formula  symmetry  functional  remark  ΔH_mix relative to AlSeAt (C2/m) and AlTeAt (C2/m) [meV per atom]
Al2TeSeAt2  P-1  optB86b-vdW  doubtful: it includes the strain energy of another functional's geometry  3.342
Al₄Te₃SeAt₄  P1, triclinic  HISS  doubtful: it includes the strain energy of another functional's geometry  3.497
Al₄TeSe₃At₄  P1, triclinic  r2SCAN+D4  doubtful: it includes the strain energy of another functional's geometry  5.639